Simulation summary

| compound | space group | system | functional | remark | result |
|---|---|---|---|---|---|
| Ba$_{3}$CaTa$_{4}$Ir$_{4}$ | I4mm | - | PET-MAD-S 1.6 (machine-learned potential) | - | bulk modulus 49 GPa |
| Ga2AlAs2P | P3m1 | - | r²SCAN | - | electron effective mass 0.16 m_e |
| NaBiS$_{2}$ (sodium bismuth sulfide) | Cm | - | mBEEF | doubtful: it includes the strain energy of another functional's geometry | energy relative to the R3m order with 40% unlike pairs 70.86 meV/atom |
| C$_{4}$H$_{9}$NO$_{2}$Se | P$\bar{1}$ | -0.5% axial strain in the [010] direction | r2SCAN+D3(BJ) | - | longest distance from Se to its first shell of neighbours 1.468 Å; mean transverse strain 0.181 % |
| Sc2Cu2Al2InSn | Cmmm | +0.75% biaxial strain in the (100) plane | GGA-PBEsol | - | volume 17.6 Å³/atom |
| Ca$_{2}$BiInS$_{5}$ | Cmc2$_{1}$ | at 6 gigapascals | r²SCAN | - | electron effective mass 0.31 m_e |
| InN (indium nitride) | P4$_{2}$/mnm | - | GGA-PBEsol | - | shear modulus (Hill average) 44.71 GPa; Young's modulus (Hill average) 119.9 GPa; elastic constant C11 159.9 GPa; elastic constant C12 95.01 GPa; elastic constant C13 100.6 GPa; elastic constant C33 234.2 GPa |
| Rh$_{2}$Co$_{3}$ | I4/mmm | - | GGA-PBEsol | - | density of states within about 0.2 eV of the Fermi level 1.338 states/eV per atom; spin polarisation near the Fermi level -21.80 %; largest spin moment on one atom 1.657 μB |
| PbSnO3 | R-3c | - | r2SCAN+rVV10 | - | onset of strong absorption (10 per μm) 3.679 eV; reflectance at 589 nm 17.83 %; refractive index at 589 nm 2.462; extinction coefficient at 589 nm 0.000; refractive index at 193 nm 2.464; extinction coefficient at 193 nm 1.594 |
| V$_{2}$MnIr$_{9}$ | P4/mmm | - | HSE06 | not the ground state | formation energy -0.49 eV/atom |
| ScGaMgO$_{4}$ | R3m | - | GGA-PBEsol | - | formation energy -2.79 eV/atom |
| ZnNi$_{5}$ | Cmmm | - | HSE06 | - | magnetic moment 0.57 μB/atom |
| C$_{2}$H$_{6}$Se$_{6}$ | P2$_{1}$/c | - | rVV10 | - | electron effective mass 1.31 m_e |
| Zr$_{3}$In$_{2}$Ga | P4/mmm | -1.5% axial strain in the [100] direction | HSE06 | - | volume 20.6 Å³/atom |
| InAl$_{3}$P$_{2}$SbAs | Cm | +2% (100) biaxial strain | PET-MAD-S 1.6+D3(BJ) (machine-learned potential) | - | volume 24.7 Å³/atom |
| Be$_{2}$Si$_{2}$P$_{3}$As | C2 | - | r²SCAN | - | theoretical band gap 1.29 eV |
| NiAu$_{5}$ | C2/m | - | r²SCAN | doubtful: two programs disagree under PBEsol | lattice constant a 9.662 Å |
| Ta$_{3}$VCo$_{2}$ | Fmm2 | - | LDA | - | density of states within about 0.2 eV of the Fermi level 0.933 states/eV per atom |
| WRhNi2 | P4/mmm | - | LDA | - | density of states within about 0.2 eV of the Fermi level 1.358 states/eV per atom; mean Fermi velocity 2.155 10⁵ m/s |
| NaSrRhF₆ | P312 | (0001)-plane biaxial strain: +2.4% | r²SCAN | - | energy relative to the unstrained cell 2.905 meV/atom; mean in-plane stress, positive in tension 1.416 GPa |
| wurtzite magnesium selenide | P6$_{3}$mc | - | WC | - | hole mass (harmonic mean over directions) 0.541 m_e |
| TaSnPtS6 | P3m1 | - | HSE06 | - | density of states within about 0.2 eV of the Fermi level 0.170 states/eV per atom |
| ScCo2C | P6222 | at 5 GPa | r²SCAN | - | change in volume -2.273 % |
| ScAgSe$_{2}$ | P$\bar{4}$2$_{1}$m | - | SevenNet-0 (machine-learned potential) | - | volume 22.4 Å³/atom |